Task: estimate the r2SCAN result for YBO2Se (Cmc21).
Answer: average Bader volume of Y 14.1 Å³, average Bader volume of B 1.6 Å³, average Bader volume of O 16.5 Å³ and average Bader volume of Se 39.4 Å³

Q: What does r2SCAN give for LaYAuSi3 (Fmmm)?
A: The average Bader volume of La is 21.8 Å³, the average Bader volume of Y is 16.5 Å³, the average Bader volume of Au is 28.0 Å³ and the average Bader volume of Si is 20.3 Å³.

Q: What does r2SCAN give for HfPd2Zn3 (P4mm, #99)?
A: The average Bader volume of Hf is 14.8 Å³, the average Bader volume of Pd is 18.5 Å³ and the average Bader volume of Zn is 13.4 Å³.

Task: estimate the r2SCAN result for NiCuAu (Cmcm, #63).
Answer: average Bader volume of Ni 11.0 Å³, average Bader volume of Cu 10.9 Å³ and average Bader volume of Au 17.6 Å³

Q: What does r2SCAN+U+rVV10 give for cesium vanadium trichloride (P6_3/mmc, #194)?
A: The average Bader volume of Cs is 36.0 Å³, the average Bader volume of V is 10.9 Å³ and the average Bader volume of Cl is 29.0 Å³.

Q: What does r2SCAN+rVV10 give for Rb2LiYSb2 (Ibam, #72)?
A: The average Bader volume of Rb is 33.0 Å³, the average Bader volume of Li is 4.5 Å³, the average Bader volume of Y is 19.2 Å³ and the average Bader volume of Sb is 64.6 Å³.

Q: What does r2SCAN+U give for Sr2Ti2O5 (Cc, #9)?
A: The average Bader volume of Sr is 16.5 Å³, the average Bader volume of Ti is 9.7 Å³ and the average Bader volume of O is 15.0 Å³.

Q: What does r2SCAN give for Y12MgCu6 (Im-3, #204)?
A: The average Bader volume of Y is 22.0 Å³, the average Bader volume of Mg is 42.2 Å³ and the average Bader volume of Cu is 28.3 Å³.

Task: estimate the r2SCAN result for Ni5In3Sn2 (Cmcm).
Answer: average Bader volume of Ni 13.3 Å³, average Bader volume of In 18.4 Å³ and average Bader volume of Sn 18.7 Å³

Q: What does r2SCAN give for Mg6Pt2In (Immm, #71)?
A: The average Bader volume of Mg is 8.2 Å³, the average Bader volume of Pt is 43.4 Å³ and the average Bader volume of In is 47.3 Å³.

Task: estimate the r2SCAN result for cobalt monogermanide (Pnma, #62).
Answer: average Bader volume of Co 11.7 Å³ and average Bader volume of Ge 14.4 Å³

Q: What does r2SCAN+U give for Ca3Cr2Ti3O12 (Ia-3d)?
A: The average Bader volume of Ca is 11.5 Å³, the average Bader volume of Cr is 7.7 Å³, the average Bader volume of Ti is 8.2 Å³ and the average Bader volume of O is 13.9 Å³.

Task: estimate the r2SCAN result for Ag3InSn2 (Cmcm, #63).
Answer: average Bader volume of Ag 21.0 Å³, average Bader volume of In 22.4 Å³ and average Bader volume of Sn 24.8 Å³

Task: estimate the r2SCAN result for Sr2TmNbO6 (Imm2, #44).
Answer: average Bader volume of Sr 17.6 Å³, average Bader volume of Tm 11.5 Å³, average Bader volume of Nb 8.6 Å³ and average Bader volume of O 14.5 Å³

Task: estimate the r2SCAN+rVV10 result for K2GaP2 (P2_1/c, #14).
Answer: average Bader volume of K 22.7 Å³, average Bader volume of Ga 20.2 Å³ and average Bader volume of P 37.6 Å³

Q: What does r2SCAN give for Sr5Pd2 (C2/c, #15)?
A: The average Bader volume of Sr is 29.5 Å³ and the average Bader volume of Pd is 56.0 Å³.

Task: estimate the r2SCAN result for CaNi4P3 (P4/mmm, #123).
Answer: average Bader volume of Ca 11.6 Å³, average Bader volume of Ni 11.4 Å³ and average Bader volume of P 16.0 Å³

Task: estimate the r2SCAN+rVV10 result for Ac2NSBr (C2/m, #12).
Answer: average Bader volume of Ac 25.4 Å³, average Bader volume of N 19.9 Å³, average Bader volume of S 30.8 Å³ and average Bader volume of Br 39.0 Å³

Task: estimate the r2SCAN+rVV10 result for β-gallium dibromide.
Answer: average Bader volume of Ga 18.6 Å³ and average Bader volume of Br 36.5 Å³

Task: estimate the r2SCAN+rVV10 result for HAs2PO6 (P21/c).
Answer: average Bader volume of H 1.8 Å³, average Bader volume of As 16.5 Å³, average Bader volume of P 2.8 Å³ and average Bader volume of O 15.5 Å³

Task: estimate the r2SCAN result for Cu6AuGa2 (Immm).
Answer: average Bader volume of Cu 12.3 Å³, average Bader volume of Au 19.5 Å³ and average Bader volume of Ga 14.0 Å³

Task: estimate the r2SCAN result for Pd6Zn5Al (Immm, #71).
Answer: average Bader volume of Pd 17.4 Å³, average Bader volume of Zn 11.3 Å³ and average Bader volume of Al 6.4 Å³

Q: What does r2SCAN+rVV10 give for BaCaSb4 (Pm, #6)?
A: The average Bader volume of Ba is 28.2 Å³, the average Bader volume of Ca is 15.2 Å³ and the average Bader volume of Sb is 37.4 Å³.

Task: estimate the r2SCAN+rVV10 result for RbNaMg2P2 (P4mm, #99).
Answer: average Bader volume of Rb 29.9 Å³, average Bader volume of Na 12.1 Å³, average Bader volume of Mg 6.4 Å³ and average Bader volume of P 46.7 Å³

Q: What does r2SCAN give for MgCoNiSn (F-43m, #216)?
A: The average Bader volume of Mg is 5.2 Å³, the average Bader volume of Co is 15.9 Å³, the average Bader volume of Ni is 16.4 Å³ and the average Bader volume of Sn is 20.1 Å³.

Q: What does r2SCAN+rVV10 give for ZnInF5·7H2O (P-1, #2)?
A: The average Bader volume of Zn is 8.7 Å³, the average Bader volume of In is 11.2 Å³, the average Bader volume of O is 17.5 Å³, the average Bader volume of H is 1.6 Å³ and the average Bader volume of F is 16.4 Å³.

Task: estimate the r2SCAN+rVV10 result for Ca2Bi3 (Pnna, #52).
Answer: average Bader volume of Ca 16.0 Å³ and average Bader volume of Bi 42.4 Å³

Q: What does r2SCAN give for PdPtBi (C2/m, #12)?
A: The average Bader volume of Pd is 16.9 Å³, the average Bader volume of Pt is 20.8 Å³ and the average Bader volume of Bi is 22.7 Å³.

Q: What does r2SCAN give for Pd12ZnAl3 (P4/mmm)?
A: The average Bader volume of Pd is 16.6 Å³, the average Bader volume of Zn is 11.3 Å³ and the average Bader volume of Al is 7.1 Å³.

Task: estimate the r2SCAN result for V2Se3 (P-1).
Answer: average Bader volume of V 10.6 Å³ and average Bader volume of Se 26.7 Å³

Q: What does r2SCAN give for Cu3MnS4 (Pmn2_1, #31)?
A: The average Bader volume of Cu is 12.9 Å³, the average Bader volume of Mn is 11.4 Å³ and the average Bader volume of S is 24.2 Å³.

Task: estimate the r2SCAN result for NbRh4Zn3 (P4/mmm, #123).
Answer: average Bader volume of Nb 12.0 Å³, average Bader volume of Rh 16.6 Å³ and average Bader volume of Zn 10.8 Å³